Computed values

NbLuO4 (space group P2/c), holes
functional: HSE06 + SOC
Seebeck coefficient (1e+18 cm⁻³ doping, 300 K): 586 uV/K
Seebeck coefficient (1e+19 cm⁻³ doping, 300 K): 389 uV/K
Seebeck coefficient (1e+20 cm⁻³ doping, 300 K): 202 uV/K
Seebeck coefficient (1e+21 cm⁻³ doping, 300 K): 79 uV/K

AlLuO3 (space group Pnma), holes
functional: HSE06 + SOC
Seebeck coefficient (1e+18 cm⁻³ doping, 300 K): 600 uV/K
Seebeck coefficient (1e+19 cm⁻³ doping, 300 K): 404 uV/K
Seebeck coefficient (1e+20 cm⁻³ doping, 300 K): 224 uV/K
Seebeck coefficient (1e+21 cm⁻³ doping, 300 K): 102 uV/K

CdHgTeS (space group R3m), holes
functional: HSE06 + SOC
Seebeck coefficient (1e+18 cm⁻³ doping, 300 K): 111 uV/K
Seebeck coefficient (1e+19 cm⁻³ doping, 300 K): 158 uV/K

CaH2F4 (space group Fddd), holes
functional: HSE06 + SOC
remark: The holes are so heavy that they may hop rather than move in bands, which the calculation assumes
Seebeck coefficient (1e+18 cm⁻³ doping, 300 K): 742 uV/K
Seebeck coefficient (1e+19 cm⁻³ doping, 300 K): 544 uV/K
Seebeck coefficient (1e+20 cm⁻³ doping, 300 K): 348 uV/K
Seebeck coefficient (1e+21 cm⁻³ doping, 300 K): 175 uV/K